DFT results

Crystal, Method, Remark, Structural energy difference relative to the C2/c form [meV per atom]
beta-quartz silicon dioxide, PBE+D3(BJ), doubtful: it includes the strain energy of another functional's geometry, 6.65